Simulation summary

Crystal & Symmetry & Method & Cell volume per atom [Å³/atom] \\
\hline
AgNbTaCl$_{12}$ & P1 & BEEF-vdW & 28.8 \\